1. Cu$_{15}$B$_{16}$Se$_{31}$(OH) (P1): r2SCANh density 5.56 g/cm³
2. PdTeO$_{3}$ (P2$_{1}$/m): optB88-vdW volume 15.4 Å³/atom
3. Al$_{31}$Ge$_{2}$Sb$_{15}$As$_{16}$ (P1): HSEsol computed band gap with spin-orbit coupling 1.18 eV, density 4.11 g/cm³, energy above competing phases 38 meV/atom
4. Gd$_{2}$WO$_{6}$ (P2$_{1}$2$_{1}$2$_{1}$): a learned potential, on slabs that it relaxed and DFT didn't mean surface energy of the equilibrium shape, from slabs that a learned potential relaxed and DFT didn't 1.16 J/m², share of the equilibrium shape on its main form of face, from slabs that a learned potential relaxed and DFT didn't 29 %, flatness of the equilibrium shape, from slabs that a learned potential relaxed and DFT didn't 1.05, elongation of the equilibrium shape, from slabs that a learned potential relaxed and DFT didn't 1.01, sphericity of the equilibrium shape, from slabs that a learned potential relaxed and DFT didn't 0.94
5. Mg$_{6}$ScHf$_{5}$N$_{12}$ (F222): r2SCAN meta-GGA adsorption energy of F by r2SCAN -0.27 eV
6. Ba$_{2}$Ac$_{6}$N$_{7}$ (R$\bar{3}$m): r2SCAN meta-GGA density 8.02 g/cm³, energy above competing phases 0 meV/atom, cohesive energy 5.07 eV/atom, states at Fermi level 0.13 per eV per atom
7. La$_{2}$AcNi$_{6}$B$_{6}$C$_{3}$(112) surface (I4/mmm), no spin: r2SCAN meta-GGA work function 3.19 eV
8. Mg$_{3}$Nb$_{4}$O$_{12}$F$_{2}$ (C2/c): r2SCAN meta-GGA electronic permittivity by r2SCAN 4.06
9. ThCo$_{2}$Be$_{3}$Al$_{6}$ (P6/mmm): r2SCAN meta-GGA volume 14.7 Å³/atom
10. Cu$_{2}$HfO$_{3}$ (Cm): HSE06 hybrid DFT formation energy -2.00 eV/atom
11. Al$_{2}$WO$_{6}$ (P$\bar{3}$1m): r2SCAN meta-GGA density 6.62 g/cm³, energy above competing phases 35 meV/atom, cohesive energy 6.41 eV/atom
12. LiAg$_{3}$W$_{2}$O$_{8}$ (Pnnm): r2SCAN+U density 7.64 g/cm³, energy above competing phases 7 meV/atom
13. Ba$_{3}$PtZrSe$_{2}$S$_{4}$ (Cc): r2SCAN meta-GGA formation energy -1.89 eV/atom
14. SrRh$_{2}$O$_{4}$(210) surface (Pnma): r2SCAN meta-GGA surface energy 1.82 J/m2
15. Al$_{2}$GeO$_{4}$F$_{2}$ (P4$_{2}$/mnm): r2SCAN meta-GGA density 4.56 g/cm³, energy above competing phases 177 meV/atom, cohesive energy 5.55 eV/atom
16. CrZr30TiO15N33 (P1): r2SCAN meta-GGA formation energy -2.29 eV/atom
17. Rb2PdTe2 (Immm): r2SCAN+rVV10 formation energy -0.94 eV/atom
18. Ti$_{4}$Co$_{7}$Ge$_{4}$ (Fd$\bar{3}$m): r2SCAN meta-GGA volume 12.7 Å³/atom
19. Ta3W4C3 (P-3m1): r2SCAN meta-GGA density 16.32 g/cm³, energy above competing phases 265 meV/atom, cohesive energy 8.01 eV/atom, states at Fermi level 0.45 per eV per atom
20. TaSeS (Pnma), no spin: r2SCAN+rVV10 volume 20.9 Å³/atom
21. sodium lutetium tungstate (I$\bar{4}$): r2SCAN meta-GGA computed band gap 4.17 eV
22. CsLa2CuTeSe3 (Cmcm): r2SCAN+rVV10 shear modulus 22 GPa, Young's modulus 55 GPa
23. CaIrGe$_{3}$ (I4mm): r2SCAN meta-GGA shear modulus 38 GPa, Young's modulus 101 GPa
24. Na$_{2}$PtAu$_{3}$ (R$\bar{3}$m): r2SCAN meta-GGA shear modulus 40 GPa, Young's modulus 106 GPa